Computed values

monoclinic InBiSb₂Ga₂Te₉ (No. 8)
functional: SOGGA
remark: doubtful: it includes the strain energy of another functional's geometry
ΔE_mix vs. C2/m Bi₂Sb₂Ga₂Te₉ and C2/m In₂Sb₂Ga₂Te₉: 2.494 meV/atom